Simulation summary

* Sr₂CdAs₂ (Cmc2₁): Boltzmann equation in r2SCAN+rVV10 relative coherence contribution to the lattice thermal conductivity at room temperature (BTE, r2SCAN) 7.00 %, highest-to-lowest directional ratio of lattice thermal conductivity κl at room temperature obtained by solving the BTE with r2SCAN force constants 1.82, lattice contribution to the thermal conductivity along the least conducting axis at room temperature, calculated by solving the BTE with the r²SCAN functional 1.46 W/mK, mean fractional phonon linewidth at room temperature from r²SCAN Boltzmann transport calculations 1.80 %, average κ_lat (r2SCAN+vdW, 300 K) 1.99 W/mK